First-principles data

Co3N in P6322, -1.6% biaxial strain in the (10-10) plane / HSEsol / largest atomic spin magnetic moment: 1.457 μ_B
rhombohedral SnSc6Te10 in R-3m, biaxially strained by +3% in the (0001) plane, cell otherwise fixed / r2SCAN+D3(BJ) (remark: doubtful: two programs disagree under rVV10) / strain energy E_s: 15.24 meV/atom
monoclinic Ag2CdSiS2Se2 in C2, biaxially strained by +1.6% in the (001) plane, cell otherwise fixed / GGA-PBEsol / reciprocal of the direction-averaged inverse hole effective mass: 1.035 m0 / median energy of optical transitions: 4.489 eV / strain energy E_s: 4.372 meV/atom / avg. in-plane stress (+ = tension): 1.971 GPa
Ba3Ni2O6 in I4/mmm / GGA-PBEsol / V/N: 14.6 Å^3/atom
hexagonal Nb2RuAl3 in P63/mmc / GGA-PBEsol / bulk modulus K: 178 GPa
Au3RuF7 in Imm2 / LDA / D(E) averaged from about 0.4 eV below to about 0.4 eV above E_F: 0.608 states/eV per atom / spin polarization around the Fermi energy: -27.54 % / largest atomic spin magnetic moment: 1.630 μ_B
Mn5Fe in Cm / PET-OMat-S (machine-learned potential) / lowest optical phonon frequency at Γ (imaginary shown as negative): 126.9 cm⁻¹
Sc2PdZn in Fm-3m / GGA-PBEsol / unit-cell edge length a: 6.573 angstrom / mass density: 6.122 g/cm^3 / avg. NN distance r_NN: 2.846 angstrom
SrPdGe3 in I4mm / PET-OMAD-S (machine-learned potential) / Hill-averaged shear modulus G_H: 26.76 GPa / E_VRH: 71.78 GPa / C11: 103.8 GPa / C12: 62.83 GPa / C13: 61.09 GPa / C33: 101.2 GPa
orthorhombic CaZn2O3 in Immm, lattice fixed to that of SrZn2O3 / HSEsol / bulk modulus K: 111 GPa
InSc3N3Sb in P3m1 / rev-vdW-DF2 / V/N: 18.9 Å^3/atom
trigonal Mg2SiO4 in P-3m1, ε_biax = -2.4% in the (0001) plane / r²SCAN / reciprocal of the direction-averaged inverse hole effective mass: 3.586 m0 / strain energy E_s: 10.50 meV/atom / avg. in-plane stress (+ = tension): -6.776 GPa